Calculated properties

Q: What does DFT-LDA give for a (001)-oriented Cr2AgS4 surface (C2/m) (10.5 Å thick layer)?
A: The density of states N(E) averaged over approximately EF ± 0.2 eV is 0.464 states/eV per atom, the degree of spin polarisation around EF is -57.73 % and the largest atomic spin magnetic moment is 2.185 Bohr magnetons.

Task: estimate the r2SCAN meta-GGA result for a (100)-oriented LaCoNiP2 surface (I-4m2) (7.6 Å thick layer).
Answer: density of states N(E) averaged over approximately EF ± 0.2 eV 0.539 states/eV per atom, degree of spin polarisation around EF 15.82 % and largest atomic spin magnetic moment 1.021 Bohr magnetons

Task: estimate the HISS result for a (10-10)-oriented Co5Pd surface (P-3m1) (4.4 Å thick layer) (remark: doubtful: the cells may be in different spin or electronic states, so their differences needn't come from the stated change).
Answer: density of states N(E) averaged over approximately EF ± 0.2 eV 0.259 states/eV per atom, degree of spin polarisation around EF -7.24 % and largest atomic spin magnetic moment 2.415 Bohr magnetons

Q: What does MS-B86bl give for a (100)-oriented Ba3In2Ge2 surface (Immm) (11.2 Å thick layer)?
A: The density of states N(E) averaged over approximately EF ± 0.2 eV is 0.996 states/eV per atom.

Task: estimate the HSE06 hybrid DFT result for a (001)-oriented Au3In surface (Pmmn) (15.4 Å thick layer).
Answer: density of states N(E) averaged over approximately EF ± 0.2 eV 0.248 states/eV per atom

Q: What does r2SCAN meta-GGA give for a (11-20)-oriented Sc4Au2AgGa surface (R-3m) (4.7 Å thick layer)?
A: The density of states N(E) averaged over approximately EF ± 0.2 eV is 0.835 states/eV per atom.

Q: What does HSE06 hybrid DFT give for the (110) surface of ZrAuZn2 (F-43m) (11.4 Å film)?
A: The density of states N(E) averaged over approximately EF ± 0.2 eV is 0.261 states/eV per atom.

Task: estimate the r²SCAN+D3(BJ)-ATM+SOC result for a (101)-oriented Sr4SnP surface (P4/mmm) (17.4 Å thick layer).
Answer: density of states N(E) averaged over approximately EF ± 0.2 eV 0.466 states/eV per atom

Task: estimate the r²SCAN+rVV10 result for a (110)-oriented MnCoPt2Ni2 surface (P2/m) (13.7 Å thick layer).
Answer: density of states N(E) averaged over approximately EF ± 0.2 eV 0.610 states/eV per atom, degree of spin polarisation around EF -40.40 % and largest atomic spin magnetic moment 4.063 Bohr magnetons

Q: What does DFT (PBEsol) give for a (110)-oriented ordered Sr2.5Ca0.5Zn2 surface (P4/mmm) (10.9 Å thick layer)?
A: The density of states N(E) averaged over approximately EF ± 0.2 eV is 0.995 states/eV per atom.

Q: What does HISS+SOC give for a (010)-oriented Y3CoTe surface (P21/m) (9.7 Å thick layer)?
A: The density of states N(E) averaged over approximately EF ± 0.2 eV is 0.533 states/eV per atom.

Task: estimate the r2SCAN meta-GGA result for NbIr3 (Pm-3m).
Answer: density of states N(E) averaged over approximately EF ± 0.2 eV 0.344 states/eV per atom and average Fermi velocity 6.540 10⁵ m/s